C₇H₄NiO₂S₇ in No. 15 (at 2 GPa) was studied in HSE06+D3(BJ), where its effective mass of electrons equals 2.80 m_0.
Within r²SCAN, Au3 Cu1 Mn1 in No. 15 is found to have a DOS near EF (about ±0.2 eV) of 0.319 states/eV per atom, a spin polarization near EF of -16.73 % and a highest spin moment of any atom of 4.285 μ_B.
Within v2-sregTM, Hf1 Ir2 Sc1 in No. 225 is found to have a DOS near EF (about ±0.2 eV) of 0.802 states/eV per atom and an average electron speed at the Fermi level of 4.810 10⁵ m/s.
Within SevenNet-0 (machine-learned potential), Cs2 F4 O2 Te1 in No. 139 (at 2 GPa) is found to have an atomic volume of 20.6 A^3/atom.
Within rMS-RPBEl, Fe1 P4 Ru1 in No. 10 (+2% biaxial strain in the (001) plane) is found to have a calculated band gap Eg of 0.43 eV.
Be1 Hg2 Te3 in No. 36 was studied in DD-r2SCANH, where its calculated minimum direct energy gap equals 1.055 eV and its median optical excitation energy equals 3.774 eV.
Al7 P6 Sb1 in No. 8 was studied in r²SCAN (remark: doubtful), where its effective mass of electrons equals 0.33 m_0.
Within PET-OMat-S (machine-learned potential), CrGaB2O6 in R-3 is found to have a c44 of 81.73 GPa, an isotropic Poisson ratio (VRH) of 0.259, a longitudinal sound velocity vl (polycrystalline) of 8.451 km s⁻¹, an aggregate shear-wave velocity VS of 4.818 km s⁻¹ and a Debye temperature (elastic) of 766.6 K.
Ag1 Au4 Ga1 in No. 65 was studied in BLYP, where its enthalpy of formation equals -0.03 eV atom⁻¹.
Cu2InBTe4 in I-4 was studied in SevenNet-0 (machine-learned potential), where its atomic volume equals 26.4 A^3/atom.
thallium(I) oxide in No. 166 (-0.75% uniaxial strain along [11-20]) was studied in rev-vdW-DF2 (remark: doubtful), where its effective mass of electrons equals 0.16 m_0.
C2 Mo1 N2 Nb3 in No. 156 was studied in SCAN, where its 589 nm reflectivity equals 46.76 %, its refractive index at 589 nm equals 4.176, its optical extinction coefficient at a wavelength of 589 nm equals 2.141, its refractive index at 193 nm equals 2.195 and its optical extinction coefficient at a wavelength of 193 nm equals 2.298.
Pt4 S3 Se7 Ti1 in No. 156 was studied in HSE06+D3(BJ) (remark: doubtful: it includes the strain energy of another functional's geometry), where its enthalpy of formation equals -0.61 eV atom⁻¹.
Within r2SCAN+rVV10, ytterbium(II) chloride in No. 164 (remark: 4f levels left out) is found to have a calculated minimum direct energy gap of 6.196 eV.
Ge1 O1 Ti3 in No. 221 (on the lattice of Ti3PbO) was studied in PBEsol, where its DOS near EF (about ±0.2 eV) equals 1.334 states/eV per atom, its spin polarization near EF equals 7.83 % and its highest spin moment of any atom equals 0.413 μ_B.
Li2Ga2Se3Te in C2 was studied in PBEsol+D3(BJ), where its lowest zone-center optical phonon frequency (negative if imaginary) equals 54.22 cm⁻¹.
Within HSE12s, Ag3 Ni12 Pd1 in No. 123 (remark: doubtful: the cells may be in different spin or electronic states, so their differences needn't come from the stated change) is found to have a DOS near EF (about ±0.4 eV) of 0.377 states/eV per atom, a spin polarization near EF of -49.28 % and a highest spin moment of any atom of 1.245 μ_B.
In experiments on CuSbS2 (Pnma), the smallest direct gap is 1.6 eV (300 K, optical absorption). Within HSE06, chalcostibite copper antimony disulfide is found to have a calculated minimum direct energy gap of 1.718 eV.
Within HSE06, K2ScH5 in P4/mmm is found to have a theoretical density of 1.349 g/cm3, an avg. NN distance rNN of 2.221 Å, a lattice constant a of 6.359 Å, a lattice constant c of 3.901 Å and a ⟨d⟩ from the Sc site to its 6 NNs of 1.965 Å.
TaZr3SnO10 in R3m was studied in LDA (remark: doubtful: it includes the strain energy of another functional's geometry), where its enthalpy of formation equals -3.33 eV atom⁻¹.
Within rVV10, Re1 S2 Se2 V1 in No. 187 (on the lattice of ZrVS2Se2) is found to have a magnetization M of 0.24 μB per atom.
C₃H₃N₇S₃ in No. 2 was studied in r2SCAN+D3(BJ) (remark: doubtful), where its effective mass of electrons equals 1.46 m_0.
As1 I1 Te1 in No. 11 was studied in rev-vdW-DF2, where its bulk elastic modulus equals 21 GPa.
Within MS-PBEl, Pt1 S1 Sb1 in No. 198 (at 2 GPa) is found to have an atomic volume of 19.6 A^3/atom.